Simulation summary

1. the reaction Al(N(CH3)2)2F* → Al(N(CH3)2)F* + N(CH3)2* on Al/Ir-terminated IrAl(110): r²SCAN+rVV10//rev-vdW-DF2 (remark: the same calculation in rev-vdW-DF2 missed its lab check) activation barrier relative to the adsorbed reactant 0.86 eV, saddle-point energy with respect to the gaseous reactant -2.35 eV
2. H-elimination step cyclo[CCHCHCHCHCH]* → cyclo[CCCHCHCHCH]* + H* on an Ru(101̄1) slab: r²SCAN+rVV10//rev-vdW-DF2 (remark: the same calculation in rev-vdW-DF2 missed its lab check) activation barrier relative to the adsorbed reactant 0.50 eV
3. F loss from SiClF₃* to give SiClF₂* and F* on Si-terminated C49-TiSi₂(021) (a axis shortest, b axis longest): r²SCAN+rVV10//rev-vdW-DF2 (remark: the same calculation in rev-vdW-DF2 missed its lab check; DFT didn't follow the whole path) activation barrier relative to the adsorbed reactant 0.58 eV, saddle-point energy with respect to the gaseous reactant 0.31 eV
4. the reaction SiCl2CH3* → SiClCH3* + Cl* on Mo(110): optB88-vdW//rev-vdW-DF2 (remark: the same calculation in rev-vdW-DF2 missed its lab check; further bonds break past the saddle; the top lies below the separated reactants or products) activation barrier relative to the adsorbed reactant -0.01 eV
5. the reaction SiH3* → SiH2* + H* on Si-terminated hexagonal MoSi2(10-11): r²SCAN+rVV10//rev-vdW-DF2 (remark: the same calculation in rev-vdW-DF2 missed its lab check) activation barrier relative to the adsorbed reactant 0.00 eV
6. reaction RhH(PF3)4* → RhH(PF3)3* + PF3* on Si-terminated MnP-type RhSi(011) (axes b < a < c) precovered with 5.1 I per nm², lateral cell area: 1.58 nm²: r²SCAN+rVV10//rev-vdW-DF2 (remark: the same calculation in rev-vdW-DF2 missed its lab check on clean surfaces' barriers; the layer rearranges into a higher form than its reference, and a lower one may exist; the search may have missed a lower arrangement of the layer) activation barrier relative to the adsorbed reactant 0.98 eV, saddle-point energy with respect to the gaseous reactant 0.46 eV
7. elementary step Ta(NH₂)(HI)I(ad) → Ta(NH₂)I(ad) + HI(ad) on ε-TaN(101̄1) terminated by N atoms: RPBE//rev-vdW-DF2 (remark: only an estimate, as no saddle converged) activation barrier relative to the adsorbed reactant 0.33 eV
8. the reaction CH2C(CH2)C(CH)CH* → CH2C(CH2)CCH* + CH* on Ru/Si-terminated CsCl-type RuSi(110): RPBE//rev-vdW-DF2 (remark: the surface itself rearranges) activation barrier relative to the adsorbed reactant 1.11 eV